Computed values

* amorphous mixed oxide of indium, gallium and zinc in the atomic proportions 2:1:1, O atom (bonded to 1 In, 1 Ga and 1 Zn; 2.80 Å from the defect) at an O vacancy (charge +2; the missing O was bonded to 4 In; nearest metals In at 2.1 Å, In at 2.5 Å, In at 2.6 Å, In at 2.7 Å and Zn at 3.6 Å): r2SCAN meta-GGA (remark: such values missed their lab check; a learned potential made the glass) quadrupole coupling C_Q of ¹⁷O 3.69 MHz, field-gradient asymmetry η 0.21
* bare W(110), reaction Hf(NMe2)4 → C8H23HfN4* + H* (by C-H scission; Hf(NMe2)4 = tetrakis(dimethylamido)hafnium) at a full inhibitor layer of methoxytrimethylsilane (bound by SiMe3(OMe) → SiC4H11O* + ½ H2; 2.7 per nm²), 1.48 nm² cell: r2SCAN+rVV10 (remark: an unconfirmed saddle) Bader charge of the reacting W atom at the transition state 0.11 e, Bader charge of the reacting C atom at the transition state 0.54 e, Bader charge of the reacting H atom at the transition state -0.32 e
* InGaZnO4 in the amorphous state, Zn atom (neighbours O at 1.91, 2.01, 2.07 and 2.34 Å; nearest metal Ga at 2.98 Å; 2.04 Å from the defect) at an O vacancy (charge +2; the missing O was bonded to 1 In, 1 Ga and 1 Zn; nearest metals Zn at 2.0 Å, Ga at 2.3 Å, In at 2.5 Å, Ga at 3.1 Å and Ga at 3.3 Å): LAK ΔSCF on r2SCAN geometries (remark: not checked against measurements; a learned potential made the glass; without the cell's charged background, about 0.2 eV higher per unit of positive charge) core-level Zn 2p binding-energy shift (relative to its element's mean in the defect-free film) 0.79 eV
* otherwise bare Si(001)-(2×1), reaction GeH3* → GeH2* + H* (decomposition of an adsorbed fragment; the group's H moves to a surface Si atom that is three or more bonds from its site, and its Ge atom bonds to a surface Si atom that is two bonds from its site) at the two atoms of one dimer (Ge-GeH3 and Ge-H), 2.36 nm² cell: r2SCAN+rVV10 (remark: a bare dimer is flat rather than buckled in some state; a structure isn't fully relaxed) zero-point correction to the activation barrier -0.11 eV
* amorphous In-Ga-Zn oxide (In:Ga:Zn = 1:1:2), O atom (bonded to 2 In and 2 Zn; 2.66 Å from the defect) at an O vacancy holding two H (charge +2; as one H on metal and a hydroxyl; the missing O was bonded to 3 In and 1 Zn; nearest metals Zn at 1.9 Å, In at 2.0 Å, In at 2.3 Å, In at 2.9 Å and Zn at 3.7 Å): LAK on r2SCAN geometries (remark: such values missed their lab check; a learned potential made the glass) quadrupole coupling C_Q of ¹⁷O -3.09 MHz
* diamond (carbon), Ti on a lattice site (TiC), neutral: r2SCAN + T-matrix and Boltzmann transport (remark: this method missed its lab check; rough, as it's largely extrapolated to long waves) lattice thermal conductivity at 300 K (1e21 defects/cm³) 186 W/(m K)
* amorphous mixed oxide of indium, gallium and zinc in the atomic proportions 2:1:2, O atom (bonded to 4 In; 3.41 Å from the defect) at an O vacancy holding two H (charge +2; as one H on metal and a hydroxyl; the missing O was bonded to 2 In, 1 Ga and 1 Zn; nearest metals Zn at 1.9 Å, In at 2.2 Å, Ga at 2.4 Å, In at 2.6 Å and Zn at 3.2 Å): r2SCAN meta-GGA (remark: not checked against measurements; a learned potential made the glass; without the cell's charged background, about 0.2 eV higher per unit of positive charge; with the core hole its sign may differ) initial-state O 1s binding-energy shift (relative to its element's mean in the defect-free film) 0.69 eV, initial-state O 1s binding-energy shift (relative to the same atom without the defect) 0.02 eV
* face-centered cubic iridium: DFT (PBEsol) lattice constant a 3.830 Å; vs lab value: a = 3.839 Å (fcc, synthetic)
* monoclinic hafnium dioxide (P21/c, No. 14), Co-for-Hf substitution (CoHf), net spin 5 μB at charge 0 and 4 μB at charge -1: HISS (remark: the same atoms are lower as another defect; such values missed their lab check) emission width at 0 K (electron capture at charge 0) 0.55 eV
* Dy-substituted m-phase Hf0.5Zr0.5O2 (P21/c) with a Dy cation fraction of 18.8% and a compensating O-vacancy fraction of 4.69%, stress-free, one quasi-random Hf13Zr13Dy6O61 cell: HSE06 on r2SCAN+rVV10 geometries (remark: not checked against measurements; the polar phase is strongly distorted; a more distorted form of the stress-free polar phase is lower) energy relative to the polar Pca21 phase -33.5 meV per formula unit
* lanthanum- and silicon-doped Pca2_1 Hf0.5Zr0.5O2 with the two dopants on 12.5% and 6.25% of the cation sites respectively and 3.12% of the O sites vacant for charge compensation, stress-free, one quasi-random Hf13Zr13La4Si2O62 cell, single domain, axis 1 the long one and 3 along the polarization as counted from fluorite: DFT-LDA (remark: not checked against measurements; functionals disagree widely) piezoelectric constant d33 5.0 pm/V, piezoelectric constant d33,f of a clamped film (along c) 2.88 pm/V
* clean Ru(0001), ordered monolayer of the alcohol C12H26O (R-OH → RO* + ½ H2, R = dodecyl), 4.54 molecules per nm², 2 per cell: optB88-vdW on rev-vdW-DF2 geometries (remark: not checked against measurements) reaction energy per molecule (from the uncoated surface and the gas, negative if favourable) -2.14 eV
* 180° ferroelectric domain wall lying in the (10-10) plane of wurtzite Al0.796La0.204N, the zigzag inversion boundary IDB*, one random arrangement of 216 sites: LDA on r2SCAN+rVV10 geometries (remark: not checked against measurements) wall energy 147 mJ/m², mean barrier for the wall to move one step, held flat 457 mJ/m²
* CHF3 adsorbed on TiN(111), with a full layer of O in the places of the next N, coverage 1.08 per nm², intact: r2SCAN+rVV10 (remark: an idealized termination) net Bader charge on the adsorbate -0.01 e, work function change on adsorption 0.17 eV
* amorphous mixed oxide of indium, gallium and zinc in the atomic proportions 3:1:1, In atom (bonded to 5 O; 3.67 Å from the defect) at an O vacancy (charge +2; the missing O was bonded to 2 In and 1 Zn; nearest metals In at 2.6 Å, In at 2.6 Å, Zn at 2.9 Å, Ga at 3.1 Å and In at 3.5 Å): LAK on r2SCAN geometries (remark: such values missed their lab check, which had only other elements; a learned potential made the glass; includes a lasting rearrangement of the glass) quadrupole coupling C_Q of ¹¹⁵In 306 MHz
* InAl7N8 (Cm, No. 8), As-for-Al substitution (AsAl), an ordered alloy, on the 2a site with 4 N neighbours at a mean 1.91 Å: r2SCAN meta-GGA unpaired electrons (charge +2) 0.0, unpaired electrons (charge 0) 0.0, unpaired electrons (charge -1) 1, unpaired electrons (charge -2) 0.0, local moment on the As atom (charge -1, in its PAW sphere) 0.29 μB
* H-terminated 4H-SiC(0001) with bilayer steps, reaction SiH3(g) + H* → SiH4(g) (abstraction by a radical) at a surface C atom at a step's edge, 2.62 nm² cell: ωB97M-V//r2SCAN+rVV10 (remark: r2SCAN+rVV10 missed its lab check on barriers; a barrierless path may exist) activation barrier (from the adsorbed state) 0.77 eV, transition-state energy (relative to the separated reactants) 0.54 eV, reverse barrier (from the adsorbed products) 0.33 eV, overall barrier (largest rise from any state to a later one, desorption included) 0.77 eV
* (Mg, Hf)-codoped w-GaN with Mg on 8.33% and Hf on 8.33% of cation sites, stress-free, one quasi-random Ga40Mg4Hf4N48 cell: r2SCAN meta-GGA (remark: not checked against measurements) static permittivity perpendicular to c (at fixed strain) 9.94, static permittivity along c (at fixed strain) 11.95
* amorphous AlOF, reaction Al* + 3 F* + 3 SiI4(g) → Al vacancy + AlI3(g) + 3 SiFI3(g) at a top Al atom (originally bonded to 4 F and 2 O), in a rebuilt form of the surface, 1.39 nm² cell: ωB97M-V//r2SCAN+rVV10 (remark: r2SCAN+rVV10 missed its lab check on which materials etch; one site of one small amorphous model) overall reaction energy per atom removed 4.64 eV
* α-cristobalite SiO2(101) slab terminated by 4.9 single Si–OH groups per nm² of surface, etch step (*O)2SiF2 + HCOOH(g) → (*O)SiF2(OCHO) + *OH (HCOOH breaking the Si-O back bond; once the site has reacted with 1 HF), 1.63 nm² cell: HSE06-D3(BJ)//r2SCAN+rVV10 with a ωB97M-V cluster correction (remark: not checked against measurements) adsorption energy before reaction (negative if bound) -0.64 eV, reaction energy (from the separated reactants to the product) 0.09 eV
* clean Cu(111), HfCl4 adsorbed on a full inhibitor layer of butylamine (bound by BuNH2 → C4H10N* + ½ H2; 6.1 per nm²), less one molecule per cell,, 1.48 nm² cell: r2SCAN+rVV10 (remark: not checked against measurements; the adsorbed precursor has a lower state, perhaps behind a barrier) molecular adsorption energy (negative if bound) -0.46 eV
* gas-phase dissociation TaCl4(StBu)⁻ → TaCl3(StBu) + Cl⁻: ωB97M-V//ωB97X-D3(BJ) (remark: not checked against measurements) dissociation energy at 0 K 2.47 eV
* amorphous mixed oxide of indium, gallium and zinc in the atomic proportions 1:3:2, Ga atom (bonded to 4 O; 3.46 Å from the defect) at an O vacancy (charge 0; the missing O was bonded to 3 Ga; nearest metals Ga at 1.4 Å, Ga at 1.7 Å, Ga at 2.1 Å, Ga at 3.5 Å and Ga at 3.5 Å): r2SCAN meta-GGA (remark: such values missed their lab check; a learned potential made the glass) quadrupole coupling C_Q of ⁷¹Ga -14.9 MHz, field-gradient asymmetry η 0.41
* Ti–As pair (neutral atoms, isolated), lowest electronic state found, relative to the separate atoms: scalar-relativistic ωB97M-V (remark: not checked against measurements) interaction energy (1.2 Å apart) 44.45 eV, interaction energy (1.3 Å apart) 28.66 eV, interaction energy (1.4 Å apart) 18.08 eV, interaction energy (1.5 Å apart) 11.16 eV, interaction energy (1.6 Å apart) 6.329 eV, interaction energy (1.8 Å apart) 0.875 eV